* Ni4IrPd3 in I4/mmm: r2SCAN unscreened plasma energy of free electrons 5.39 eV, least unscreened plasma energy over polarisations 4.96 eV, plasmonic quality −ε1/ε2 at 633 nm 0.79, sunlight absorbed by an opaque piece 26 %, daylight through a 10 nm film 20 %, width of hyperbolic range 0.00 eV
* rhombohedral BaPtAuIn in R3m: r2SCAN unscreened plasma energy of free electrons 5.02 eV, least unscreened plasma energy over polarisations 2.60 eV, lowest plasmon 9.47 eV, plasmonic quality −ε1/ε2 at 633 nm 0.81, sunlight absorbed by an opaque piece 40 %, daylight through a 10 nm film 49 %
* tetragonal CaAuGa3 in I4mm: r2SCAN unscreened plasma energy of free electrons 6.04 eV, least unscreened plasma energy over polarisations 5.82 eV, lowest plasmon 13.04 eV, plasmonic quality −ε1/ε2 at 633 nm 0.19, sunlight absorbed by an opaque piece 38 %, daylight through a 10 nm film 21 %
* YWC2 in Pnma: r2SCAN unscreened plasma energy of free electrons 3.23 eV, least unscreened plasma energy over polarisations 2.39 eV, sunlight absorbed by an opaque piece 50 %, daylight through a 10 nm film 27 %, mean interband ε2 from 800 to 2500 nm 25
* rhombohedral CuInSn2 in R3m: r2SCAN unscreened plasma energy of free electrons 6.81 eV, least unscreened plasma energy over polarisations 6.25 eV, lowest plasmon 12.65 eV, plasmonic quality −ε1/ε2 at 633 nm 1.1, sunlight absorbed by an opaque piece 22 %, daylight through a 10 nm film 18 %
* monoclinic La2IrGa in P2_1/m: r2SCAN unscreened plasma energy of free electrons 3.24 eV, least unscreened plasma energy over polarisations 2.80 eV, lowest plasmon 12.37 eV, plasmonic quality −ε1/ε2 at 633 nm 0.18, sunlight absorbed by an opaque piece 41 %, daylight through a 10 nm film 35 %
* orthorhombic La3IrZn in Fmmm: r2SCAN unscreened plasma energy of free electrons 2.67 eV, least unscreened plasma energy over polarisations 2.41 eV, lowest plasmon 11.33 eV, plasmonic quality −ε1/ε2 at 633 nm 0.33, sunlight absorbed by an opaque piece 39 %, daylight through a 10 nm film 25 %
* Co2Ga3 in P-3m1: r2SCAN unscreened plasma energy of free electrons 4.76 eV, least unscreened plasma energy over polarisations 4.12 eV, lowest plasmon 16.19 eV, sunlight absorbed by an opaque piece 47 %, daylight through a 10 nm film 39 %, width of hyperbolic range 0.00 eV
* YCu2 in P6/mmm: r2SCAN unscreened plasma energy of free electrons 5.57 eV, least unscreened plasma energy over polarisations 4.57 eV, lowest plasmon 5.48 eV, plasmonic quality −ε1/ε2 at 633 nm 1.7, sunlight absorbed by an opaque piece 28 %, daylight through a 10 nm film 50 %
* cubic CoIrGa2 in Fm-3m: r2SCAN unscreened plasma energy of free electrons 4.84 eV, lowest plasmon 19.98 eV, plasmonic quality −ε1/ε2 at 633 nm 0.10, sunlight absorbed by an opaque piece 44 %, daylight through a 10 nm film 25 %, mean interband ε2 from 800 to 2500 nm 20
* tetragonal FeNiPt2 in P4/mmm: r2SCAN unscreened plasma energy of free electrons 6.22 eV, lowest plasmon 23.56 eV, plasmonic quality −ε1/ε2 at 633 nm 0.12, sunlight absorbed by an opaque piece 34 %, daylight through a 10 nm film 13 %, width of hyperbolic range 0.00 eV
* NiAs-type RhBi in P6_3/mmc: r2SCAN unscreened plasma energy of free electrons 6.44 eV, least unscreened plasma energy over polarisations 5.62 eV, lowest plasmon 16.36 eV, plasmonic quality −ε1/ε2 at 633 nm 0.46, sunlight absorbed by an opaque piece 37 %, daylight through a 10 nm film 36 %
* tetragonal Hf4AgIn5 in P4/mmm: r2SCAN unscreened plasma energy of free electrons 4.64 eV, least unscreened plasma energy over polarisations 3.67 eV, lowest plasmon 13.51 eV, sunlight absorbed by an opaque piece 45 %, daylight through a 10 nm film 22 %, width of hyperbolic range 0.00 eV
* monoclinic BaIr2Sb2 in P2_1/m: r2SCAN unscreened plasma energy of free electrons 3.45 eV, least unscreened plasma energy over polarisations 2.20 eV, lowest plasmon 12.85 eV, plasmonic quality −ε1/ε2 at 633 nm 0.22, sunlight absorbed by an opaque piece 45 %, daylight through a 10 nm film 37 %
* orthorhombic Sc4CS in Imma: r2SCAN unscreened plasma energy of free electrons 2.44 eV, least unscreened plasma energy over polarisations 2.12 eV, lowest plasmon 14.06 eV, sunlight absorbed by an opaque piece 54 %, daylight through a 10 nm film 43 %, width of hyperbolic range 0.00 eV
* tetragonal MgHfZr2C in P4/mmm: r2SCAN unscreened plasma energy of free electrons 3.79 eV, lowest plasmon 15.89 eV, sunlight absorbed by an opaque piece 51 %, daylight through a 10 nm film 25 %, width of hyperbolic range 0.00 eV, mean interband ε2 from 800 to 2500 nm 15